DFT results

We ran PBEsol on the (11-20) surface of HfWN2 [P-6m2] (5.8 Å film) and found that its mean density of states in a window of roughly ±0.2 eV centred on EF is 0.618 states/eV per atom.
We ran WC on hexagonal NiTe and found that its mean density of states in a window of roughly ±0.2 eV centred on EF is 0.640 states/eV per atom.